Task: estimate the r2SCAN+rVV10 result for the band of the antisymmetric stretch of H bonded to B and Si (mixed with the symmetric stretch of H bonded to B and Si; one mode per cell) at the reacting site after the step B2H6(g) → BH3* + BH3(g) (at the two atoms of one dimer (bare Si and bare Ge)) on otherwise H-terminated Si(001)-2×1 (2.4 nm² cell) (remark: not checked against measurements; this method's intensities are noisy on Si and Ge, and weak ones by twofold or more; the product may have lower forms).
Answer: IR intensity per cell from the dynamic dipole normal to the surface 4.2 km/mol

Q: What does r2SCAN+rVV10 give for the band of the bend of CH bonded to two C and Hf (the 6th highest in wavenumber of 6 such; 3 modes per cell) at the reacting site after the step O-H* + HfCp(NMe2)3 → O-Hf(C5H5)(NMe2)2* + HNMe2 on OH-terminated α-cristobalite SiO$_{2}$(101) with 4.9 single Si-OH groups per nm² (1.6 nm² cell) (remark: not checked against measurements; the product may have lower forms)?
A: The IR intensity per cell from the dynamic dipole normal to the surface is 43 km/mol.